{"formula": "In₂Se₂Te quintuple layer of α-In₂Se₃ type (Te-In-Se-In-Se from the top)", "case": "polar form with its fourfold metal at the bottom, uniform polarization reversal at fixed lattice, starting from fourfold metal below and sixfold above, s = path length over all atoms", "xc": "r²SCAN+rVV10", "remark": "not checked against measurements; rough, as the gap is nearly or fully closed", "electrostatic potential step at s = 0.38 Å (vacuum above minus below) [V]": -0.98, "electrostatic potential step at s = 0.77 Å (vacuum above minus below) [V]": -0.90, "electrostatic potential step at s = 1.16 Å (vacuum above minus below) [V]": -0.79, "electrostatic potential step at s = 1.54 Å (vacuum above minus below) [V]": -0.62, "electrostatic potential step at s = 1.93 Å (vacuum above minus below) [V]": -0.39, "electrostatic potential step at s = 2.34 Å (vacuum above minus below) [V]": -0.06}